Simulation summary

Q: What does r2SCAN+rVV10 give for C$_{13}$H$_{10}$I$_2$N$_2$O (C2/c)?
A: The number of electrons in occupied 2p states per N atom is 3.7, the band center ε_2p − E$_{VBM}$ of occupied N states is -5.86 eV, the number of electrons in occupied 5p states per I atom is 4.9 and the band center ε_5p − E$_{VBM}$ of occupied I states is -1.70 eV.

Q: What does r2SCAN meta-GGA give for Cu$_3$TaNbO$_8$ (P1)?
A: The shear modulus is 55.7 GPa, the Young's modulus of elasticity is 145 GPa, the lateral contraction ratio ν is 0.30, the ρ$_{calc}$ is 6.57 g cm⁻³, the incompressibility K is 101 GPa and the universal anisotropy factor A$_U$ is 1.7.

Q: What does r2SCAN meta-GGA give for K$_3$V$_5$S$_{10}$ (P1)?
A: The density-of-states mass of conduction electrons is 3.7 m_0, the N$_c$ at 300 K is 1.8e+20 cm⁻³, the CB1–CB2 separation within the CBM spin channel is 0.10 eV, the ΔE from CBM to opposite-spin CBM is 0.70 eV, the hole effective mass m$_h$* is 4.4 m_0 and the density of states effective mass of holes is 5.0 m_0.

Task: estimate the r2SCAN+rVV10 result for RbErP2Se7 (C2).
Answer: ΔE(VB1–VB2) 0.11 eV

Task: estimate the r2SCAN+U result for MgV$_5$O$_{12}$ (P1).
Answer: ⟨V$_{Bader}$⟩(Mg) 4.6 Å3, ⟨V$_{Bader}$⟩(V) 6.9 Å3 and ⟨V$_{Bader}$⟩(O) 12.6 Å3

Q: What does r2SCAN meta-GGA give for Ba$_2$Zn$_5$Si (Cmcm)?
A: The λ at the reflectance dip is 440 nm and the reflectivity at the bottom of the spectral dip is 48 %.

Q: What does r2SCAN shifted to the HSE06 gap give for SrCaBiCmO$_6$ (P$\bar{1}$)?
A: The refractive index n (λ → ∞) is 2.14, the ion-clamped dielectric constant is 4.56, the n at 589 nm is 2.28, the optical birefringence (λ → ∞) is 0.056, the birefringence value (Δn) at λ = 589 nm is 0.077 and the Abbe value is 6.6.

Task: estimate the r2SCAN meta-GGA result for Mg$_5$In$_4$Ga (P4/mmm).
Answer: number of electrons in occupied 4p states per Ga atom 2.8 and centroid of the occupied Ga 4p PDOS (E$_F$ = 0) -2.90 eV

Task: estimate the r2SCAN meta-GGA result for U$_2$Ir$_2$Sn (P4/mbm).
Answer: number of electrons in occupied 5s states per Sn atom 1.3, centroid of the occupied Sn 5s PDOS (E$_F$ = 0) -7.71 eV, number of electrons in occupied 5p states per Sn atom 2.4 and centroid of the occupied Sn 5p PDOS (E$_F$ = 0) -3.13 eV

Task: estimate the r2SCAN meta-GGA result for Ba$_2$Au$_6$InSi (R$\bar{3}$m).
Answer: imaginary part of the interband dielectric function at 0.5 eV 83, imaginary part of the interband dielectric function at 0.75 eV 49, imaginary part of the interband dielectric function at 1 eV 32, imaginary part of the interband dielectric function at 1.25 eV 21, imaginary part of the interband dielectric function at 1.5 eV 22 and imaginary part of the interband dielectric function at 2 eV 13

Q: What does HSE06 hybrid DFT give for MnTiTaO$_6$ (P4$_2$nm)?
A: The maximum absolute site-projected moment within Mn spheres is 3.37 μ_B.

Q: What does r2SCAN meta-GGA give for Ti$_4$NbMn (C2/m)?
A: The imaginary part of the interband dielectric function at 0.5 eV is 101, the imaginary part of the interband dielectric function at 0.75 eV is 49, the imaginary part of the interband dielectric function at 1 eV is 44, the imaginary part of the interband dielectric function at 1.25 eV is 35, the imaginary part of the interband dielectric function at 1.5 eV is 31 and the imaginary part of the interband dielectric function at 2 eV is 27.

Q: What does r2SCAN+rVV10 give for BaSrNiGe (R3m)?
A: The number of electrons in occupied 5p states per Ba atom is 6.0, the centroid of the occupied Ba 5p PDOS (E$_F$ = 0) is -14.02 eV, the number of electrons in occupied 3d states per Ni atom is 9.0, the centroid of the occupied Ni 3d PDOS (E$_F$ = 0) is -1.56 eV, the number of electrons in occupied 4s states per Ge atom is 1.7 and the centroid of the occupied Ge 4s PDOS (E$_F$ = 0) is -8.37 eV.

Task: estimate the r2SCAN meta-GGA result for RhSb2O6 (P42/mnm).
Answer: imaginary part of the interband dielectric function at 3 eV 2.2 and imaginary part of the interband dielectric function at 5 eV 4.1

Q: What does r2SCAN+U give for RbCdPuBr6 (P-31c)?
A: The electric field gradient (EFG) V$_{zz}$ at rubidium nuclei is -1.20 ×10²¹ V/m², the EFG asymmetry parameter η at the Rb site is 0.20, the absolute value of the nuclear quadrupole coupling constant of rubidium is 3.87 MHz, the highest-frequency Rb NQR line is 1.95 MHz, the electric field gradient (EFG) V$_{zz}$ at cadmium nuclei is -0.46 ×10²¹ V/m² and the EFG asymmetry parameter η at the Cd site is 0.83.

Task: estimate the r2SCAN meta-GGA result for Cs$_2$Pa$_3$ReO$_{12}$ (R$\bar{3}$m).
Answer: number of electrons in occupied 5p states per Cs atom 6.0, band center ε_5p − E$_{VBM}$ of occupied Cs states -6.98 eV, number of electrons in occupied 6d states per Pa atom 1.6, band center ε_6d − E$_{VBM}$ of occupied Pa states -2.85 eV, number of electrons in occupied 5f states per Pa atom 1.5 and band center ε_5f − E$_{VBM}$ of occupied Pa states -1.65 eV